Simulation summary

When Ba3Ge2Hg4 in C2/m is calculated with r²SCAN, the avg. NN distance at the Hg site (3 neighbors) is 2.853 Å.